Computed values

According to rev-vdW-DF2, (1,3-cyclohexadiene)(methylcyclopentadienyl)iridium adsorbed on bare Cu(111) (adsorbed without dissociation, 0.67/nm²) (remark: partly dissociated, with a bond stretched by over 18%) has a shortest bond from adsorbate Ir to surface Cu of 2.48 Å.